tetragonal PbCu2O4 (space group I4_1/a) by r²SCAN+U => total magnetic moment per atom 0.00 μ_B/atom
orthorhombic Ac2TiO5 (space group Pna2_1), vacancy on the oxygen sublattice (V_O) by r²SCAN, against HSE06's band edges => oxygen vacancy donor level below the conduction band minimum 0.87 eV, EA − EV 5.00 eV, ionisation energy of the defect's deepest level with respect to the closer band edge 0.88 eV
NiV2O6 (space group P-1) by DFT-r2SCAN => largest local moment 1.58 μB, magnetization 0.00 T, ferromagnetic stabilization energy relative to the lowest competing magnetic order -1 meV per magnetic atom
orthorhombic Hf2GeSi3(113) surface (space group Amm2) by DFT-r2SCAN => γ_surf 1.46 J/m2
monoclinic AsSeF (space group P2_1/c) by r²SCAN+rVV10 => total magnetic moment per atom 0.00 μ_B/atom
monoclinic NaSc30Se45 (space group C2/m) by DFT-r2SCAN => volumetric mass density 4.30 g/cm³, E_compound − E_competing phases 39 meV/atom, cohesive energy per atom 5.02 eV per atom, density of states at the Fermi level 0.17 per eV per atom
tetragonal MgPdSe2(001) surface (space group P4_2/mmc) by DFT-r2SCAN => γ_surf 0.61 J/m2
delafossite LaCuO2 (space group R-3m), N on O's site by the study of a defect (r²SCAN, along one configuration coordinate) => total Huang-Rhys (HR) factor of the defect centre 12.1, width of the acceptor-related luminescence band at room temperature 0.46 eV
monoclinic LiReO3 (space group P2/c) by DFT-r2SCAN => total magnetic moment per atom 0.00 μ_B/atom
orthorhombic LiCu3SiSe4 (space group Pnma) by DFT-r2SCAN => modulus of rigidity (G) 26 GPa, tensile modulus 69 GPa
hexagonal LaPt2B (space group P6_222) by DFT-r2SCAN => volumetric mass density 12.63 g/cm³, E_compound − E_competing phases -14 meV/atom, cohesive energy per atom 6.38 eV per atom, density of states at the Fermi level 0.26 per eV per atom
orthorhombic Sm3SbO7(110) surface (space group Cmcm) by DFT-r2SCAN => γ_surf 1.31 J/m2
monoclinic Cu6GeSi2S9 (space group Cc) by DFT-HSE06 => calculated band-gap energy 1.74 eV
rhombohedral B2SeS (space group R3m), start: r²SCAN by GW (G₀W₀@r²SCAN) => calculated band-gap energy 3.06 eV
tetragonal Ba3MnO5(101) surface (space group I4/mcm) by DFT-r2SCAN (remark: on (101), with the saddle 0.05 eV below the gas) => r2SCAN H2(g) dissociative chemisorption barrier 0 eV
tetragonal Mg11Zn4VS16 (space group I4/mmm) by DFT-r2SCAN => formation energy per atom -1.39 eV per atom
hexagonal W5N8(11-24) surface (space group P6_3/mmc) by DFT-r2SCAN => γ_surf 1.46 J/m2
orthorhombic NaTlCu12Al16Th2O48 (space group Cmmm) by DFT-r2SCAN => formation energy per atom -2.25 eV per atom
tetragonal NiNb2O6 (space group P4_2/mnm) by DFT-HSE06 => calculated direct band gap 3.67 eV, volumetric mass density 5.59 g/cm³ [experiment: NiNb2O6 (columbite-type orthorhombic, Pbcn): band gap = 2.2 eV]
tetragonal FeCo4 (space group I4/m) by DFT-r2SCAN => volumetric mass density 8.70 g/cm³, E_compound − E_competing phases 7 meV/atom, cohesive energy per atom 4.80 eV per atom, density of states at the Fermi level 0.73 per eV per atom
trigonal MgHf2TiN4(10-11) surface (space group P-3m1) by DFT-r2SCAN => γ_surf 1.50 J/m2
rhombohedral Sc3WRu4(10-11) surface (space group R-3m) by DFT-r2SCAN => work function 3.29 eV
trigonal AlSi3C3N (space group P3m1), substitutional boron impurity at the silicon site (B_Si) by the study of a defect (r²SCAN, against HSE06's band edges) => defect formation enthalpy at mid-gap EF under the growth conditions most favourable to the defect 1.85 eV
monoclinic LiP3H2 (space group Cc) by HSEsol => atomic volume 16.4 Å³/atom